Computed values

Task: estimate the HSE06 result for SrEr2O4 (Pnma, #62) (remark: 4f levels left out).
Answer: calculated direct gap E_g^dir 5.35 eV

Task: estimate the r2SCAN+rVV10 result for BiTe2O5Br (P4/mmm, #123).
Answer: net magnetic moment μ 0.00 μ_B/atom